Compound  Space group  System  Functional  Remark  Result  experiment
Pt5Pu  R3m  -  DFT-PBEsol  -  formation energy -0.49 eV/atom  Pt5Pu (phase not stated): formation enthalpy = -265 kJ/mol, or -0.457 eV/atom (298 K, Knudsen effusion mass spectrometry)
Ni4PtPdB2  Amm2  +1.6% biaxial strain in the (001) plane  DFT (r2SCAN)  -  lattice constant a 6.887 Å; lattice constant b 2.993 Å; lattice constant c 8.134 Å; density 11.05 g/cm³; mean distance to the nearest neighbour 2.102 Å; shortest distance from Ni to its first shell of neighbours 2.047 Å  -
SnPb4S5  R-3m  -  r²SCAN+rVV10  doubtful: it includes the strain energy of another functional's geometry  formation energy -0.69 eV/atom  -
davemaoite (calcium metasilicate)  Pm-3m  -4.5% uniaxial strain along [001]  TASK  -  calculated band gap 6.25 eV  -